DFT results

PET-MAD-S 1.6 (machine-learned potential) gives OsPBi (space group Pmn21) a bulk modulus B of 147 GPa.

DFT (PBEsol) gives Ga7PAs6 (space group R3) a bulk modulus B of 72 GPa.

PET-OMAD-S (machine-learned potential) predicts that AgBiV₄O₁₂ (space group P-1) has a bulk modulus B of 42 GPa.

MACE-MPA-0 (machine-learned potential) predicts that PrMn2Ge2C (space group P4/mmm) has a bulk modulus B of 119 GPa.

MACE-MPA-0+D3(BJ) (machine-learned potential) predicts that ordered LiTa₀.₅Nb₀.₅O₃ (space group Pmm2) has a bulk modulus B of 118 GPa.

DFT (r2SCAN) predicts that PtMn (space group R-3m) (remark: not the ground state) has a bulk modulus B of 168 GPa.

PET-OMat-S+D3(BJ) (machine-learned potential) gives ordered AlTe₀.₅Se₀.₂₅S₀.₂₅ (space group P3m1) a bulk modulus B of 27 GPa.

PET-MAD-S 1.6 (machine-learned potential) gives cubic zirconia a bulk modulus B of 245 GPa. As measured, ZrO2 (cubic, Fm-3m) has a bulk modulus of 239 GPa (film, nanostructure, nanocrystalline, 5-10 nm grains, stabilizer-free, derived from indentation, nanoindentation).

DFT (PBE) predicts that cubic perovskite YAlO3 (space group Pm-3m) has a bulk modulus B of 200 GPa. Experimentally, YAlO3 (GdFeO3-type perovskite, Pnma) has a bulk modulus of 192 GPa (isothermal, from high-pressure compression).

CHGNet 0.3.0 (machine-learned potential) predicts that LiGePO₅ (space group Pnma) has a bulk modulus B of 100 GPa.

PET-OMat-S (machine-learned potential) predicts that Co₃PtGeSi₃ (space group R3) has a bulk modulus B of 192 GPa.

DFT (PBEsol) gives MgZn₂Se₃ (space group Imm2) a bulk modulus B of 58 GPa.

SevenNet-0 (machine-learned potential) gives ordered Sn₀.₅Ge₀.₅O₂ (space group Cmmm) a bulk modulus B of 197 GPa.

PET-OMat-S (machine-learned potential) predicts that YInGaP₃ (space group C2/m) has a bulk modulus B of 74 GPa.

PBE+D4 gives CuSe₃ (space group P4/mmm) a bulk modulus B of 54 GPa.

PET-OMat-S+D3(BJ) (machine-learned potential) predicts that SnGeSiN₄ (space group Cm) has a bulk modulus B of 220 GPa.